DFT results

r²SCAN run on BaMg2InSi (space group I4mm) finished: In–Si nearest-neighbor distance = 2.72 Å, Mg–Si nearest-neighbor distance = 2.81 Å, Ba–Si nearest-neighbor distance = 3.58 Å
r2SCAN+rVV10 run on triclinic C₁₄H₁₂N₄O₄ (space group P1̄) finished: H–O nearest-neighbor distance = 0.99 Å, C–H nearest-neighbor distance = 1.07 Å, C–N nearest-neighbor distance = 1.16 Å, C–O nearest-neighbor distance = 1.28 Å, C–C nearest-neighbor distance = 1.36 Å
r2SCAN+rVV10 run on orthorhombic Ba₂SnSb₂ (barium tin antimonide) (space group Immm) finished: Sb–Sb nearest-neighbor distance = 2.97 Å, Sn–Sb nearest-neighbor distance = 3.22 Å, Ba–Sb nearest-neighbor distance = 3.59 Å
r2SCAN+rVV10 run on LaAg8Te6 (space group R-3) finished: Ag–Te nearest-neighbor distance = 2.78 Å, La–Te nearest-neighbor distance = 3.21 Å